Simulation summary

With an optimally tuned hybrid with spin-orbit coupling, we obtain for delafossite CuAlO2 [R-3m] a theoretical band gap of 4.0 eV. Calculations on lanthanum tantalate [Cmc2$_1$, No. 36] with DFT-r2SCAN yield a theoretical band gap of 3.9 eV. Calculations on CuSrN [Pnma, No. 62] with r2SCAN+rVV10 yield a theoretical band gap of 0.3 eV. With DFT-HSE06, we obtain for spinel MgY$_2$Te$_4$ a theoretical band gap of 1.3 eV. With DFT-r2SCAN, we obtain for Ag2GaAlSe4 [I-4] a theoretical band gap of 1.3 eV. Calculations on Ta$_2$Cu$_3$Tl$_3$S$_8$ [C2, No. 5] with DD-r2SCANH with spin-orbit coupling yield a theoretical band gap of 2.9 eV. Calculations on cesium dititanate [C2/m, No. 12] with DFT-HSE06 yield a theoretical band gap of 5.2 eV. With r2SCAN+rVV10, we obtain for SiSe [Pnma] a theoretical band gap of 0.5 eV.